Simulation summary

RPBE//r2SCAN+rVV10 run on clean Si(001)-2x1, rebonded SB-stepped, reaction SnH4(g) → SnH3* + H* (dissociative adsorption) at the two atoms of the upper terrace's last dimer (bare Si and bare Si), 4.73 nm² supercell (remark: not checked against measurements; the steps were kept buckled, though a level form with spins is lower in some methods) finished: product energy referenced to the separated reactants = -1.91 eV
r2SCAN+rVV10 run on amorphous Si2N2O with 1.7 × 10¹⁴ NH2/cm², 3.4 × 10¹⁴ OH/cm² and 3.4 × 10¹⁴ NH/cm², etch step (*NH)(*O)SiF2 + HF(g) + HF(g) → (*NH)SiF3 + *OH + HF(g) (HF breaking the Si-O back bond, with a second HF as the proton's relay; once the site has reacted with 1 HF), Si centre, initial d(Si–F) = 1.58, 1.60 Å, d(Si–O) = 1.62 Å, d(Si–N) = 1.68 Å, breaking the bond initially 1.62 Å long, 1.18 nm² cell (remark: not checked against measurements; its edge-sharing tetrahedra may be unusually reactive; one patch of a glass that a learned potential made; one site of one small amorphous model; the surface is metastable, as it has a lower form) finished: E_rxn (non-interacting products minus non-interacting reactants) = -0.43 eV, adsorbed product complex energy with respect to the isolated reactants = -1.16 eV
r2SCAN+rVV10//rev-vdW-DF2 run on CH3N(CH3)CHCH* → CH3N(CH2)CHCH* + H* on Co/Si-terminated CoSi2(110) (remark: not checked against measurements) finished: reaction energy with each species adsorbed separately = -0.05 eV
optB88-vdW//rev-vdW-DF2 run on surface reaction Al(N(CH3)2)2(ads) + RuCl4(ads) → Al(N(CH3)2)2Cl(ads) + RuCl3(ads) on Al/Ru-terminated RuAl(110) (remark: this method puts whole depositions too far uphill) finished: reaction energy with each species adsorbed separately = -0.13 eV
rev-vdW-DF2//r2SCAN+rVV10 run on hydroxylated α-cristobalite SiO2(101) with 4.9 single silanols per nm², reaction O-Co(acac)2* + H2O → O-Co(OH)(acac)* + Hacac (co-reactant's ligand exchange; following O-H* + Co(acac)3 → O-Co(acac)2* + Hacac; the grafted Co is bonded to one O and one OH of the surface), 1.63 nm² supercell (remark: not checked against measurements; a structure isn't fully relaxed; its electronic state is in doubt) finished: reaction energy with both reactants and products at infinite separation = 1.76 eV, desorption energy of the gaseous product = 1.64 eV
optB88-vdW//rev-vdW-DF2 run on elementary step Al(C2H5)2F* + * → Al(C2H5)F* + C2H5* on Al-terminated Ni2Al3(10-11) (remark: this method puts whole depositions too far uphill) finished: reaction energy with each species adsorbed separately = -0.23 eV
rev-vdW-DF2 run on reaction Ni(acac)* → Ni* + acac* on Ni/Si-terminated NiSi(010) (axes b < a < c), acac: acetylacetonate (remark: this method puts whole depositions too far uphill) finished: reaction energy with each species adsorbed separately = -1.33 eV
r2SCAN+rVV10 run on MoS2 monolayer, etch step O3(g) → O (on 1 S) + O2 (near the surface, with no covalent bond to it) (O3 breaking its O-O bond), 1.40 nm² supercell (remark: not checked against measurements; its electronic state is in doubt) finished: energy of reaction, separated reactants to product = -2.48 eV